Relaxed structures from a DFT study of an As dangling bond (backed by two Ga and one As) near the interface of Al2O3 on As-terminated GaAs(001)

They can include metastable forms and reference structures, such as a clean host or a free molecule. Learned potentials proposed many of the starting structures, and made any amorphous part.

A reaction's end (Al56As56FGa48H4O78, net moment 1 μB), relaxed in r2SCAN:
243
Lattice="11.3358 0 0 0 11.3358 0 -0.0883 -0.3394 31.3893" pbc="T T T"
As 9.624 3.474 0.068
As 3.63 3.525 0.288
As 1.134 6.544 0.283
As 7.551 7.332 0.302
As 0.877 0.416 0.382
H 0.071 5.492 0.546
As 10.336 10.034 0.564
As 4.865 10.169 0.738
As 6.577 0.604 0.916
Ga 8.599 5.312 1.398
Ga 11.182 2.544 1.629
Ga 2.723 5.295 1.697
Ga 5.399 2.698 1.75
Ga 0.059 8.094 1.816
Ga 5.918 8.208 1.876
Ga 2.772 11.046 1.881
Ga 8.595 10.966 2.079
As 7.092 4.004 2.993
As 4.262 6.768 3.041
As 9.86 6.71 3.121
As 1.336 3.879 3.156
As 1.465 9.515 3.248
As 4.144 1.192 3.279
As 9.958 1.188 3.292
As 7.164 9.567 3.449
Ga 5.678 5.364 4.485
Ga 8.438 2.612 4.562
Ga 11.296 5.331 4.552
Ga 2.9 8.108 4.604
Ga 0.031 11.006 4.624
Ga 2.738 2.577 4.675
Ga 8.575 8.079 4.71
Ga 5.63 11.074 4.652
As 7.079 1.161 6.007
As 4.254 3.991 5.979
As 9.88 3.965 6.017
As 1.426 6.724 5.981
As 7.055 6.72 6.035
As 4.242 9.6 6.024
As 9.966 9.586 6.042
As 1.4 1.093 6.069
Ga 11.297 2.526 7.429
Ga 5.656 2.573 7.406
Ga 2.845 5.367 7.43
Ga 0.058 8.171 7.417
Ga 5.678 8.202 7.427
Ga 8.512 11.041 7.4
Ga 8.488 5.35 7.46
Ga 2.839 11.019 7.46
As 4.271 1.138 8.826
As 1.413 3.941 8.824
As 4.251 6.802 8.844
As 9.943 6.786 8.821
As 7.102 9.629 8.825
As 9.903 1.111 8.853
As 7.069 3.943 8.861
As 1.428 9.588 8.858
Ga 2.843 2.543 10.24
Ga 0.002 5.36 10.242
Ga 5.685 5.407 10.249
Ga 8.538 8.212 10.227
Ga -0.01 11.002 10.245
Ga 5.708 11.08 10.238
Ga 8.487 2.531 10.268
Ga 2.847 8.2 10.284
As 1.42 1.1 11.611
As 4.266 3.995 11.641
As 4.283 9.665 11.628
As 7.12 1.118 11.717
As 9.876 3.994 11.656
As 1.42 6.757 11.679
As 7.142 6.799 11.658
As 9.901 9.612 11.69
Ga 11.272 2.492 12.956
Ga 5.723 2.638 13.048
Ga 5.77 8.305 12.992
Ga 2.868 11.073 13.049
Ga 2.856 5.365 13.106
Ga 11.295 8.141 13.068
Ga 8.504 5.398 13.172
Ga 8.53 11.029 13.177
As 4.301 1.232 14.403
As 1.359 3.851 14.365
As 4.386 6.891 14.396
As 1.415 9.586 14.373
As 9.988 1.139 14.503
As 7.11 3.95 14.608
As 9.93 6.799 14.624
As 7.069 9.608 14.591
Ga 2.701 2.412 15.833
Ga 2.944 8.327 15.763
Ga 5.704 -0.11 15.876
Ga 11.269 5.144 15.891
Ga 5.719 5.504 15.925
Ga 0.139 11.016 15.867
Ga 8.587 2.498 16.045
Ga 8.589 8.306 16.098
As 1.953 6.318 16.807
As 3.663 4.515 16.934
As 3.759 10.272 17.125
As 9.622 10.206 17.155
As 1.881 0.65 17.359
As 7.061 1.131 17.496
As 10.201 3.632 17.453
As 7.152 6.734 17.535
H 5.967 2.226 17.615
H 3.772 4.405 18.434
Al 8.756 5.169 18.625
F 1.09 5.707 18.926
Al 10.013 9.827 19.442
Al 4.221 10.241 19.511
Al 6.363 7.374 19.745
O 9.74 6.056 19.768
O 10.85 8.316 19.982
O 5.043 8.706 20.022
O 5.312 0.263 20.108
O 8.176 4.274 20.145
O 8.371 10.109 20.128
O 2.548 10.325 20.165
O 2.696 1.935 20.305
O 2.239 7.54 20.257
Al 7.235 0.084 20.38
O 5.434 3.222 20.437
O 5.093 6.218 20.439
Al 1.172 9.038 20.405
O 0.041 10.629 20.435
Al 1.454 0.534 20.507
O 8.213 1.558 20.599
Al 4.413 1.757 20.612
Al 1.444 5.855 20.583
O 0.232 1.905 20.673
Al 3.912 7.524 20.726
Al 7.211 3.036 20.837
O 2.805 4.623 20.799
O 7.716 7.716 20.807
O 0.272 4.515 20.921
Al 1.504 3.228 21.034
Al 9.846 4.71 21.02
Al 9.573 7.385 20.953
Al 4.535 4.672 21.168
Al 9.949 1.622 21.34
Al 7.844 9.181 21.907
O 9.613 3.209 22.128
O 9.626 6.031 22.223
O 9.577 8.864 22.184
O 1.048 9.043 22.186
O 7.18 10.866 22.168
O 1.756 0.565 22.35
O 4.374 1.656 22.377
O 1.309 6.342 22.427
Al 10.909 10.08 22.418
O 10.099 0.351 22.537
O 3.768 7.667 22.467
O 6.961 2.872 22.619
O 4.819 4.506 22.876
O 1.535 3.373 22.963
Al 2.048 7.853 22.993
O 4.156 10.205 22.953
Al 3.398 0.339 23.066
O 6.663 8.471 23.196
Al 4.921 8.758 23.293
Al 5.409 2.575 23.475
Al 8.505 3.017 23.474
Al 1.348 1.751 23.64
Al 1.287 5.044 23.623
Al 7.481 0.179 23.801
Al 9.488 5.899 23.936
O 11.173 10.286 24.223
O 8.598 1.504 24.283
O 5.977 0.9 24.397
O 8.451 4.468 24.419
O 2.746 1.073 24.547
O 8.715 7.356 24.507
Al 10.02 0.367 24.565
O -0.056 1.749 24.644
Al 4.558 5.034 24.603
O 11.077 5.332 24.623
O 2.717 5.596 24.571
O 8.627 10.372 24.599
O 2.045 8.44 24.664
Al 6.716 7.633 24.857
O 4.917 3.295 24.972
O 4.909 8.211 24.969
O 6.252 5.905 25.059
Al 9.095 8.852 25.378
Al 0.764 9.46 25.409
Al 3.459 8.967 25.822
Al 7.468 4.872 25.879
Al 5.589 0.335 26.036
O 4.236 10.553 26.003
Al 2.838 0.496 26.232
O 7.541 8.498 26.299
O 10.71 8.705 26.317
Al -0.045 1.946 26.423
Al 10.808 5.076 26.439
Al 2.678 6.014 26.356
O 1.893 10.29 26.414
O 10.272 0.48 26.541
O 4.088 5.01 26.491
O 8.991 5.592 26.633
Al 4.691 3.364 26.744
O 1.684 1.826 26.846
O 4.439 1.489 26.866
O 6.98 0.045 26.955
O 10.606 3.443 26.978
O 6.515 3.813 26.99
O 1.089 5.601 26.972
O 3.132 7.647 26.977
Al 7.69 8.371 28.019
Al 11.096 8.659 28.131
Al 10.306 0.287 28.311
O 3.74 3.132 28.442
Al 8.831 5.626 28.414
O 7.407 6.699 28.503
Al 1.707 2.333 28.585
O 9.384 8.578 28.647
Al 6.929 0.115 28.671
O 11.18 1.751 28.75
O 1.021 7.598 28.703
O 0.18 10.316 28.688
Al 4.431 1.377 28.768
Al 6.79 3.549 28.757
O 10.53 5.48 28.755
Al 2.942 7.68 28.771
O 8.461 3.99 28.89
Al 1.022 5.717 28.912
O 5.127 -0.26 29.008
O 6.219 1.909 29.02
O 2.65 0.864 29.085
Al 10.533 3.525 29.096
O 2.887 5.876 29.093
O 8.78 -0.021 29.152
O 1.059 3.872 29.16
O 7.077 9.503 29.25
O 4.829 7.76 29.3
O 5.643 4.839 29.423
O 2.936 9.402 29.389
Al 3.882 4.474 29.644
Al 1.742 10.716 29.569
Al 4.759 9.519 29.74
Al 6.094 6.546 29.754
Al 8.77 9.687 29.996
H 6.862 0.435 30.851

A reaction's end (Al56As56FGa48H4O78, net moment 1 μB), relaxed in r2SCAN:
243
Lattice="11.3358 0 0 0 11.3358 0 -0.0883 -0.3394 31.3893" pbc="T T T"
As 9.622 3.474 0.049
As 3.636 3.529 0.264
As 1.129 6.541 0.27
As 7.546 7.324 0.291
As 0.875 0.412 0.373
H 0.064 5.487 0.523
As 10.331 10.029 0.545
As 4.862 10.162 0.726
As 6.574 0.597 0.909
Ga 8.591 5.299 1.393
Ga 11.174 2.532 1.617
Ga 5.393 2.69 1.744
Ga 2.716 5.283 1.689
Ga 0.051 8.082 1.811
Ga 5.91 8.194 1.867
Ga 2.769 11.033 1.875
Ga 8.59 10.952 2.073
As 7.09 3.985 2.993
As 4.258 6.749 3.037
As 1.332 3.86 3.148
As 9.856 6.692 3.117
As 1.461 9.498 3.243
As 4.142 1.177 3.274
As 9.956 1.172 3.287
As 7.161 9.548 3.443
Ga 5.673 5.341 4.489
Ga 8.434 2.588 4.567
Ga 11.293 5.308 4.553
Ga 2.895 8.085 4.605
Ga 0.027 10.986 4.625
Ga 2.735 2.557 4.675
Ga 8.569 8.057 4.711
Ga 5.627 11.051 4.654
As 7.079 1.131 6.014
As 9.881 3.936 6.022
As 4.254 3.963 5.985
As 1.427 6.694 5.987
As 7.054 6.692 6.038
As 4.242 9.571 6.028
As 9.966 9.558 6.044
As 1.401 1.066 6.071
Ga 5.654 2.539 7.418
Ga 11.299 2.493 7.439
Ga 2.844 5.333 7.445
Ga 0.056 8.139 7.426
Ga 5.675 8.167 7.437
Ga 8.512 11.006 7.413
Ga 8.485 5.318 7.469
Ga 2.838 10.987 7.469
As 4.272 1.098 8.839
As 1.416 3.899 8.841
As 9.943 6.748 8.831
As 7.105 9.586 8.838
As 9.91 1.072 8.865
As 7.072 3.905 8.874
As 4.256 6.762 8.861
As 1.431 9.55 8.868
Ga 8.538 8.165 10.248
Ga 2.846 2.496 10.266
Ga 8.494 2.49 10.284
Ga 0 5.319 10.257
Ga 5.684 5.357 10.274
Ga 2.847 8.16 10.302
Ga -0.004 10.961 10.265
Ga 5.707 11.033 10.254
As 1.429 1.045 11.644
As 7.127 1.068 11.726
As 4.268 3.944 11.671
As 9.885 3.944 11.68
As 1.421 6.709 11.691
As 7.151 6.743 11.683
As 4.287 9.618 11.652
As 9.907 9.566 11.71
Ga 11.292 2.452 12.989
Ga 5.762 8.236 13.014
Ga 5.731 2.57 13.072
Ga 2.846 5.316 13.136
Ga -0.034 8.092 13.089
Ga 2.878 11.016 13.096
Ga 8.51 5.336 13.207
Ga 8.533 10.983 13.195
As 4.307 1.186 14.445
As 1.39 3.777 14.412
As 4.381 6.824 14.41
As 1.429 9.509 14.415
As 10.001 1.087 14.527
As 7.101 3.891 14.64
As 7.075 9.547 14.599
As 9.955 6.731 14.653
Ga 2.925 8.199 15.818
Ga 2.84 2.486 15.939
Ga -0.018 5.086 15.924
Ga 0.168 10.973 15.887
Ga 5.693 11.141 15.892
Ga 5.553 5.319 15.953
Ga 8.581 2.43 16.056
Ga 8.582 8.229 16.1
As 2.086 6.103 16.84
As 9.636 10.132 17.141
As 3.741 10.2 17.139
As 3.756 4.37 17.333
As 1.903 0.624 17.364
As 7.073 1.038 17.525
As 10.156 3.612 17.497
As 7.054 6.706 17.5
H 5.986 2.133 17.685
Al 8.599 5.115 18.543
F 0.722 6.203 19.04
H 10.617 6.268 19.224
Al 10.01 9.848 19.427
Al 4.223 10.269 19.504
O 9.715 6.114 19.647
Al 6.372 7.404 19.724
O 10.823 8.329 20.034
O 5.08 8.756 20.048
O 5.292 0.31 20.077
O 8.38 10.15 20.133
O 8.166 4.374 20.183
O 2.559 10.363 20.182
Al 7.234 0.148 20.28
O 2.684 1.996 20.281
O 2.28 7.602 20.282
Al 1.451 0.579 20.437
O 5.439 3.262 20.416
Al 1.189 9.086 20.412
O 0.043 10.648 20.409
O 5.11 6.265 20.452
O 8.211 1.63 20.564
Al 4.403 1.802 20.569
O 0.214 1.948 20.627
Al 1.452 5.942 20.594
O 2.768 4.696 20.737
Al 3.949 7.577 20.749
Al 7.197 3.09 20.836
O 0.257 4.572 20.81
O 7.731 7.751 20.797
Al 1.489 3.275 20.978
Al 9.841 4.694 21.007
Al 9.541 7.48 21.019
Al 4.511 4.71 21.106
Al 9.941 1.65 21.305
Al 7.82 9.269 21.875
O 9.621 3.24 22.115
O 7.164 10.946 22.122
O 9.631 6.057 22.158
O 9.55 8.924 22.209
O 1.036 9.078 22.189
O 1.729 0.615 22.306
O 4.364 1.691 22.338
O 1.288 6.382 22.415
Al 10.909 10.132 22.409
O 10.091 0.394 22.51
O 3.773 7.697 22.487
O 6.957 2.923 22.608
O 4.774 4.531 22.827
O 1.497 3.428 22.91
O 4.12 10.245 22.943
Al 3.369 0.385 23.021
Al 2.049 7.892 22.989
O 6.655 8.539 23.173
Al 4.913 8.818 23.292
Al 5.391 2.609 23.442
Al 8.502 3.052 23.461
Al 1.324 1.798 23.598
Al 1.282 5.082 23.614
Al 7.471 0.223 23.766
Al 9.486 5.936 23.899
O 11.168 10.336 24.209
O 8.591 1.542 24.266
O 5.97 0.943 24.37
O 8.449 4.517 24.383
O 2.726 1.125 24.506
O 2.708 5.638 24.548
O 8.718 7.394 24.46
Al 10.008 0.409 24.559
O -0.069 1.798 24.619
Al 4.548 5.07 24.562
O 11.068 5.375 24.594
O 8.616 10.414 24.572
O 2.036 8.474 24.657
Al 6.707 7.679 24.831
O 4.914 3.338 24.939
O 6.247 5.946 25.014
O 4.912 8.265 24.964
Al 9.092 8.89 25.343
Al 0.758 9.504 25.393
Al 7.46 4.918 25.849
Al 3.451 9.015 25.813
Al 5.586 0.378 26.01
O 4.227 10.603 25.972
Al 2.833 0.545 26.194
Al 2.677 6.055 26.339
O 7.548 8.524 26.269
O 10.704 8.742 26.292
Al -0.049 1.988 26.402
Al 10.799 5.118 26.423
O 1.891 10.336 26.389
O 10.268 0.517 26.514
O 4.087 5.05 26.457
O 8.981 5.634 26.607
Al 4.688 3.405 26.715
O 4.437 1.533 26.837
O 1.682 1.871 26.815
O 6.971 0.075 26.932
O 10.594 3.483 26.945
O 1.085 5.639 26.945
O 6.514 3.854 26.959
O 3.13 7.687 26.961
Al 7.688 8.403 27.994
Al 11.092 8.69 28.111
Al 10.304 0.32 28.285
O 3.729 3.167 28.415
Al 8.824 5.66 28.391
O 7.4 6.733 28.479
Al 6.923 0.147 28.65
Al 1.71 2.372 28.557
O 9.381 8.608 28.622
Al 4.426 1.411 28.745
O 11.177 1.787 28.712
Al 6.787 3.582 28.73
O 10.525 5.514 28.723
O 1.017 7.629 28.686
O 0.177 10.348 28.661
Al 2.941 7.711 28.756
O 8.459 4.023 28.867
Al 1.018 5.749 28.895
O 5.122 -0.227 28.991
O 6.215 1.942 28.991
O 8.779 0.01 29.125
O 2.643 0.896 29.055
Al 10.526 3.555 29.081
O 1.051 3.905 29.134
O 2.884 5.904 29.069
O 7.075 9.534 29.226
O 4.826 7.79 29.282
O 5.638 4.869 29.393
O 2.934 9.434 29.366
Al 1.739 10.748 29.548
Al 3.879 4.501 29.628
Al 6.09 6.574 29.736
Al 4.755 9.55 29.724
Al 8.769 9.721 29.972
H 6.863 0.425 30.841

A reaction's end (Al56As56FGa48H4O78, net moment 1 μB), relaxed in r2SCAN:
243
Lattice="11.3358 0 0 0 11.3358 0 -0.0883 -0.3394 31.3893" pbc="T T T"
As 9.62 3.466 0.062
As 3.634 3.532 0.272
As 1.132 6.542 0.283
As 7.536 7.308 0.313
As 0.871 0.403 0.384
H 0.063 5.486 0.514
As 10.325 10.022 0.557
As 4.855 10.152 0.735
As 6.564 0.588 0.923
Ga 8.576 5.284 1.404
Ga 11.163 2.519 1.632
Ga 2.705 5.275 1.702
Ga 5.38 2.681 1.755
Ga 0.04 8.069 1.823
Ga 5.897 8.179 1.879
Ga 2.759 11.018 1.887
Ga 8.578 10.94 2.083
As 7.075 3.971 3.009
As 4.241 6.739 3.057
As 9.841 6.678 3.127
As 1.32 3.849 3.161
As 4.128 1.165 3.285
As 9.94 1.159 3.302
As 1.445 9.487 3.257
As 7.146 9.536 3.454
Ga 5.654 5.327 4.502
Ga 8.415 2.571 4.581
Ga 11.274 5.293 4.563
Ga 2.872 8.071 4.622
Ga 0.007 10.97 4.639
Ga 2.716 2.541 4.686
Ga 8.551 8.041 4.72
Ga 5.609 11.037 4.664
As 7.057 1.115 6.03
As 4.233 3.946 6
As 9.86 3.922 6.034
As 1.399 6.68 6.004
As 4.222 9.558 6.04
As 1.382 1.051 6.084
As 7.035 6.678 6.051
As 9.944 9.541 6.058
Ga 5.628 2.52 7.434
Ga 11.274 2.476 7.448
Ga 0.025 8.121 7.446
Ga 5.653 8.152 7.446
Ga 8.485 10.983 7.424
Ga 2.815 5.313 7.454
Ga 8.46 5.299 7.481
Ga 2.815 10.97 7.48
As 9.885 1.049 8.87
As 4.246 1.078 8.86
As 1.387 3.88 8.855
As 7.046 3.886 8.889
As 4.228 6.746 8.863
As 9.902 6.736 8.854
As 1.41 9.532 8.882
As 7.073 9.57 8.857
Ga 2.813 2.472 10.281
Ga 8.463 2.454 10.288
Ga 5.649 5.342 10.276
Ga 11.301 5.301 10.263
Ga 2.831 8.142 10.31
Ga 8.488 8.146 10.28
Ga 11.303 10.939 10.271
Ga 5.676 11.012 10.281
As 1.398 1.015 11.662
As 7.103 1.04 11.748
As 4.243 3.923 11.676
As 9.843 3.921 11.674
As 1.399 6.693 11.688
As 7.069 6.737 11.713
As 9.88 9.548 11.719
As 4.255 9.594 11.688
Ga 11.255 2.437 12.979
Ga 5.702 2.55 13.079
Ga 2.813 5.292 13.124
Ga 11.276 8.067 13.08
Ga 5.709 8.234 13.102
Ga 2.839 10.984 13.128
Ga 8.442 5.306 13.178
Ga 8.499 10.938 13.221
As 1.38 3.748 14.398
As 9.955 1.093 14.52
As 4.294 1.152 14.452
As 4.274 6.799 14.495
As 1.375 9.475 14.464
As 9.91 6.684 14.579
As 7.042 3.889 14.651
As 7.115 9.474 14.676
Ga 11.217 5.018 15.847
Ga 2.813 2.447 15.934
Ga 2.876 8.234 15.943
Ga 0.155 11.024 15.883
Ga 5.72 11.12 15.884
Ga 5.52 5.321 16.007
Ga 8.549 2.455 16.058
Ga 8.681 8.074 16.248
As 1.999 5.989 16.902
As 3.753 10.228 17.164
As 9.602 10.267 17.152
H 9.919 7.827 17.334
As 1.892 0.623 17.377
As 3.717 4.31 17.364
As 7.052 1.054 17.521
As 10.144 3.605 17.482
As 7.017 6.66 17.523
H 5.959 2.139 17.674
Al 8.719 5.224 18.598
F 1.22 5.935 18.737
Al 10.04 9.901 19.448
Al 4.247 10.278 19.532
O 9.742 6.122 19.709
Al 6.385 7.402 19.738
O 10.89 8.375 19.951
O 5.081 8.755 20.044
O 5.321 0.313 20.099
O 8.195 4.335 20.145
O 8.4 10.162 20.123
O 2.276 7.598 20.234
O 2.576 10.373 20.183
Al 7.256 0.14 20.337
O 2.714 1.997 20.279
O 5.463 3.265 20.421
Al 1.204 9.103 20.403
O 0.066 10.684 20.436
Al 1.477 0.594 20.466
Al 1.495 5.931 20.527
O 5.118 6.269 20.457
O 8.236 1.617 20.581
Al 4.431 1.811 20.584
O 0.249 1.966 20.635
O 0.308 4.599 20.722
O 2.817 4.694 20.749
Al 3.947 7.575 20.735
Al 7.231 3.091 20.825
O 7.744 7.767 20.786
Al 9.596 7.442 20.913
Al 1.52 3.293 20.966
Al 9.874 4.769 20.957
Al 4.55 4.713 21.125
Al 9.973 1.681 21.314
Al 7.865 9.238 21.882
O 9.665 3.278 22.099
O 7.198 10.924 22.14
O 9.685 6.083 22.177
O 9.603 8.918 22.154
O 1.064 9.083 22.178
O 1.77 0.625 22.317
O 4.392 1.709 22.352
O 1.325 6.38 22.379
Al 10.933 10.137 22.401
O 10.123 0.411 22.515
O 3.778 7.719 22.469
O 6.99 2.933 22.604
O 4.815 4.54 22.844
O 1.51 3.442 22.894
O 4.164 10.261 22.941
Al 3.408 0.398 23.039
Al 2.058 7.889 22.984
O 6.677 8.526 23.177
Al 4.935 8.819 23.282
Al 5.429 2.629 23.448
Al 8.544 3.077 23.444
Al 1.355 1.816 23.595
Al 1.302 5.098 23.593
Al 7.501 0.236 23.772
Al 9.512 5.957 23.892
O 11.193 10.342 24.202
O 8.622 1.561 24.254
O 5.999 0.953 24.374
O 8.48 4.53 24.389
Al 10.039 0.422 24.542
O 2.753 1.144 24.516
O 2.725 5.646 24.544
O 8.737 7.407 24.474
O -0.037 1.81 24.615
Al 4.572 5.077 24.575
O 11.097 5.39 24.592
O 8.645 10.425 24.575
O 2.05 8.475 24.654
Al 6.728 7.681 24.835
O 4.941 3.344 24.949
O 6.269 5.95 25.032
O 4.924 8.262 24.956
Al 9.108 8.902 25.355
Al 0.776 9.509 25.39
Al 3.468 9.016 25.807
Al 7.489 4.92 25.854
Al 5.605 0.382 26.009
O 4.247 10.606 25.968
Al 2.852 0.549 26.198
Al 2.685 6.059 26.334
O 7.561 8.534 26.28
O 10.722 8.755 26.295
Al -0.026 1.998 26.395
Al 10.82 5.118 26.404
O 1.911 10.339 26.387
O 10.292 0.531 26.512
O 4.094 5.052 26.462
O 9.009 5.638 26.62
Al 4.707 3.41 26.723
O 4.454 1.534 26.844
O 1.699 1.87 26.827
O 6.986 0.079 26.937
O 10.62 3.49 26.945
O 6.534 3.862 26.968
O 1.095 5.646 26.953
O 3.142 7.69 26.96
Al 7.705 8.405 28.003
Al 11.11 8.699 28.11
Al 10.322 0.334 28.281
O 3.749 3.169 28.424
Al 8.846 5.66 28.402
O 7.423 6.735 28.496
Al 1.718 2.372 28.568
O 9.4 8.616 28.625
Al 6.938 0.152 28.653
Al 4.44 1.413 28.75
O 11.191 1.796 28.73
Al 6.804 3.585 28.737
O 1.031 7.634 28.69
O 0.191 10.358 28.665
O 10.539 5.513 28.767
Al 2.954 7.714 28.755
O 8.477 4.021 28.875
Al 1.031 5.753 28.899
O 5.137 -0.226 28.999
O 6.231 1.944 28.999
O 8.797 0.025 29.124
O 2.656 0.9 29.071
Al 10.542 3.563 29.1
O 1.07 3.909 29.147
O 2.897 5.91 29.08
O 7.099 9.541 29.236
O 4.842 7.796 29.281
O 5.65 4.87 29.4
O 2.944 9.437 29.37
Al 3.89 4.504 29.634
Al 1.749 10.752 29.556
Al 6.102 6.575 29.741
Al 4.762 9.553 29.73
Al 8.794 9.738 29.965
H 6.855 0.415 30.856

A reaction's end (Al56As56FGa48H3O78), relaxed in r2SCAN:
242
Lattice="11.3358 0 0 0 11.3358 0 -0.0883 -0.3394 31.3893" pbc="T T T"
As 9.62 3.47 0.068
As 3.631 3.535 0.276
As 1.132 6.547 0.283
As 7.534 7.311 0.316
As 0.871 0.405 0.384
H 0.064 5.491 0.517
As 10.323 10.026 0.559
As 4.853 10.156 0.735
As 6.562 0.593 0.923
Ga 8.576 5.289 1.408
Ga 11.164 2.525 1.637
Ga 2.706 5.281 1.703
Ga 5.379 2.685 1.757
Ga 0.04 8.075 1.824
Ga 5.894 8.185 1.881
Ga 2.757 11.024 1.889
Ga 8.576 10.947 2.083
As 7.073 3.978 3.013
As 4.238 6.747 3.06
As 9.84 6.687 3.132
As 1.319 3.857 3.164
As 4.126 1.171 3.289
As 9.937 1.166 3.305
As 1.442 9.494 3.261
As 7.143 9.545 3.455
Ga 5.652 5.336 4.505
Ga 8.413 2.58 4.585
Ga 11.273 5.302 4.567
Ga 2.87 8.079 4.626
Ga 0.004 10.979 4.642
Ga 2.714 2.55 4.689
Ga 8.548 8.052 4.723
Ga 5.607 11.046 4.668
As 7.053 1.126 6.035
As 9.857 3.933 6.039
As 4.229 3.958 6.004
As 1.396 6.69 6.01
As 4.218 9.569 6.045
As 1.377 1.062 6.088
As 7.031 6.69 6.054
As 9.938 9.554 6.063
Ga 5.624 2.533 7.437
Ga 0.018 8.132 7.448
Ga 8.483 10.999 7.432
Ga 11.271 2.487 7.454
Ga 2.814 5.325 7.461
Ga 8.457 5.313 7.483
Ga 5.649 8.163 7.451
Ga 2.81 10.982 7.483
As 4.24 1.093 8.861
As 9.879 1.068 8.883
As 1.382 3.894 8.862
As 7.041 3.904 8.891
As 9.898 6.747 8.861
As 4.224 6.76 8.874
As 1.399 9.546 8.883
As 7.071 9.582 8.862
Ga 2.809 2.487 10.286
Ga 8.459 2.486 10.298
Ga 11.296 5.314 10.273
Ga 5.65 5.357 10.286
Ga 2.814 8.156 10.312
Ga 8.486 8.158 10.286
Ga 5.672 11.027 10.277
Ga 11.298 10.953 10.279
As 1.391 1.034 11.666
As 7.091 1.067 11.743
As 4.238 3.941 11.682
As 9.839 3.948 11.698
As 1.387 6.707 11.702
As 7.077 6.746 11.73
As 4.24 9.614 11.676
As 9.876 9.558 11.729
Ga 11.242 2.445 12.991
Ga 5.696 2.573 13.087
Ga 2.806 5.305 13.132
Ga 11.272 8.083 13.106
Ga 5.674 8.233 13.076
Ga 2.835 11.004 13.126
Ga 8.456 5.338 13.229
Ga 8.495 10.974 13.203
As 1.365 3.766 14.404
As 9.957 1.087 14.529
As 4.275 1.182 14.456
As 4.276 6.805 14.505
As 1.388 9.491 14.46
As 7.043 9.539 14.614
As 7.051 3.893 14.666
As 9.915 6.734 14.662
Ga 2.788 2.459 15.946
Ga 11.224 5.023 15.881
Ga 2.878 8.247 15.944
Ga 0.115 10.976 15.896
Ga 5.69 11.157 15.893
Ga 5.546 5.337 16.018
Ga 8.549 2.437 16.066
Ga 8.553 8.233 16.13
As 2.017 5.996 16.916
As 3.734 10.242 17.168
As 9.588 10.154 17.153
As 1.855 0.622 17.378
As 3.735 4.318 17.367
As 7.052 1.049 17.53
As 10.149 3.584 17.49
As 7.077 6.692 17.513
H 5.956 2.139 17.683
Al 8.725 5.201 18.6
F 1.222 5.926 18.741
Al 10.046 9.841 19.43
Al 4.253 10.267 19.531
O 9.746 6.103 19.706
Al 6.399 7.396 19.735
O 10.908 8.333 19.972
O 5.09 8.742 20.036
O 5.327 0.298 20.099
O 8.191 4.321 20.142
O 8.413 10.138 20.126
O 2.289 7.584 20.235
O 2.584 10.358 20.181
Al 7.268 0.12 20.327
O 2.72 1.983 20.271
Al 1.478 0.577 20.449
O 5.467 3.25 20.418
O 5.132 6.256 20.445
Al 1.213 9.086 20.401
O 0.069 10.657 20.412
Al 1.501 5.92 20.53
O 8.242 1.6 20.574
Al 4.435 1.796 20.581
O 0.253 1.95 20.627
O 0.315 4.584 20.721
O 2.825 4.682 20.748
Al 3.96 7.561 20.731
Al 7.233 3.071 20.821
O 7.753 7.747 20.793
Al 9.604 7.417 20.923
Al 1.527 3.277 20.961
Al 9.88 4.748 20.953
Al 4.559 4.7 21.12
Al 9.977 1.659 21.304
Al 7.876 9.225 21.879
O 9.668 3.258 22.091
O 7.205 10.909 22.135
O 9.691 6.057 22.177
O 9.611 8.897 22.161
O 1.077 9.075 22.177
O 1.772 0.61 22.305
O 4.393 1.694 22.349
O 1.331 6.368 22.379
Al 10.939 10.118 22.395
O 10.132 0.392 22.506
O 3.79 7.703 22.465
O 6.994 2.915 22.599
O 4.822 4.529 22.84
O 1.515 3.428 22.89
O 4.167 10.245 22.94
Al 3.408 0.381 23.03
Al 2.069 7.877 22.98
O 6.686 8.515 23.177
Al 4.944 8.806 23.281
Al 5.433 2.612 23.444
Al 8.548 3.059 23.437
Al 1.357 1.799 23.584
Al 1.308 5.083 23.591
Al 7.504 0.219 23.767
Al 9.517 5.938 23.892
O 8.627 1.543 24.246
O 11.199 10.326 24.199
O 6.003 0.94 24.37
O 8.485 4.51 24.387
Al 10.043 0.405 24.534
O 2.751 1.125 24.509
O 2.731 5.631 24.541
O 8.742 7.389 24.473
O -0.035 1.795 24.606
Al 4.577 5.063 24.571
O 11.103 5.373 24.591
O 8.65 10.409 24.572
O 2.057 8.46 24.651
Al 6.735 7.666 24.833
O 4.943 3.329 24.945
O 6.275 5.934 25.028
O 4.93 8.247 24.955
Al 9.114 8.886 25.351
Al 0.781 9.493 25.386
Al 7.494 4.903 25.85
Al 3.474 9.002 25.804
Al 5.607 0.37 26.005
O 4.25 10.593 25.963
Al 2.853 0.535 26.193
Al 2.691 6.047 26.331
O 7.567 8.519 26.278
O 10.728 8.741 26.293
Al -0.022 1.987 26.382
Al 10.826 5.104 26.404
O 1.914 10.324 26.385
O 10.298 0.521 26.509
O 4.1 5.04 26.459
O 9.013 5.622 26.617
Al 4.711 3.397 26.72
O 4.455 1.521 26.84
O 1.699 1.854 26.826
O 6.989 0.066 26.933
O 10.628 3.475 26.942
O 6.537 3.848 26.966
O 1.101 5.634 26.951
O 3.148 7.678 26.959
Al 7.711 8.395 28.002
Al 11.115 8.69 28.108
Al 10.326 0.326 28.279
O 3.758 3.159 28.421
Al 8.85 5.647 28.399
O 7.429 6.725 28.497
Al 6.94 0.14 28.649
Al 1.714 2.357 28.568
O 9.406 8.608 28.625
Al 4.443 1.402 28.745
O 11.192 1.786 28.741
Al 6.807 3.573 28.735
O 1.034 7.623 28.686
O 0.194 10.349 28.664
O 10.543 5.501 28.763
Al 2.956 7.704 28.753
O 8.481 4.008 28.873
Al 1.035 5.742 28.895
O 5.139 -0.237 28.996
O 6.234 1.931 28.995
O 8.8 0.017 29.121
O 2.659 0.891 29.072
Al 10.546 3.553 29.105
O 1.074 3.899 29.147
O 2.9 5.9 29.08
O 7.104 9.533 29.233
O 4.845 7.788 29.282
O 5.656 4.861 29.399
O 2.944 9.427 29.371
Al 3.895 4.494 29.631
Al 1.751 10.743 29.558
Al 6.106 6.566 29.741
Al 4.761 9.544 29.731
Al 8.798 9.732 29.963
H 6.854 0.421 30.857
